Simulation summary

Stillinger-Weber (force field) gives Cd5Hg2Se2Te5 (R3m, No. 160) a shear modulus (Hill average) of 20.00 GPa, a Young's modulus (Hill average) of 52.28 GPa, an elastic constant C11 of 74.29 GPa, an elastic constant C12 of 32.13 GPa, an elastic constant C13 of 29.20 GPa and an elastic constant C33 of 76.77 GPa.

r²SCAN+SOC gives HfCr2In (P4/mmm, No. 123) (remark: not the ground state) a calculated band gap of 0.0 eV.

HISS predicts that ZnNb2Se6 (C2/m) has a calculated band gap of 0.0 eV.

GGA-PBEsol predicts that MgZnSiAl2 (I4mm, No. 107) (+2% uniaxial deformation along [110]) has a reflectance at 589 nm of 68.57 %, a refractive index at 589 nm of 5.193, an extinction coefficient at 589 nm of 5.266 and an extinction coefficient at 193 nm of 2.116.

r²SCAN predicts that Hf2CBi (P6_3/mmc, No. 194) has an elastic constant C33 of 237.8 GPa, an elastic constant C44 of 81.43 GPa, a Poisson's ratio (Hill average) of 0.316, a longitudinal speed of sound in a polycrystal of 4.018 km/s, a transverse speed of sound in a polycrystal of 2.086 km/s and an elastic Debye temperature of 264.5 K.

r²SCAN+D3(BJ)+SOC gives Nb4W5 (I4/mmm, No. 139) (+3.6% uniaxial deformation along [110]) a volume of 17 Å³/atom.

HSE predicts that Ti3ZrBi2P2 (P3m1) has an energy of formation of -0.9 eV/atom.

r²SCAN gives V2TaGe6 (C222, No. 21) (constrained to the Hf2TaGe6 lattice) a density of states within about 0.2 eV of the Fermi level of 0.542 states/eV per atom.

SevenNet-l3i5 (machine-learned potential) predicts that Ge6TeSe3S2 (P1) (-2% biaxial strain in the (001) plane) has a volume of 24 Å³/atom.

DFT-LDA gives cubic PuAl3 a volume of 18 Å³/atom.

HSE predicts that TiWCSi (R3m, No. 160) (+1.2% (0001) biaxial strain) has a density of states within about 0.2 eV of the Fermi level of 0.510 states/eV per atom and a mean Fermi velocity of 4.525 10⁵ m/s.

HSE gives CrSe (P6_3/mmc, No. 194) a calculated band gap of 0.0 eV.